the aqueous cleavage of the Si-H bond of SiH(CH3)2-H (a cluster model of hydrogen-rich SiC or SiCO) by F⁻, 3 further explicit waters, etchant at 1 mol/L, associative path by ωB97M-V/SMD//B3LYP-D4 (remark: this method missed its lab check; a structure keeps a stray imaginary mode) → electronic energy of formation of the first intermediate (adduct) from the isolated reactants 23.9 kJ/mol